First-principles data

PtSeS in P2/m by PET-OMAD-S (machine-learned potential) (remark: doubtful: it includes the strain energy of another functional's geometry) => ΔE_mix vs. R3̄m PtS₂ and R3̄m PtSe₂ 3.678 meV atom⁻¹
Pt2Se3S in P2/m by BEEF-vdW (remark: doubtful: it relaxed to a cell whose proportions differ from the given one's by over 8%) => ΔE_mix vs. R3̄m PtS₂ and R3̄m PtSe₂ 6.433 meV atom⁻¹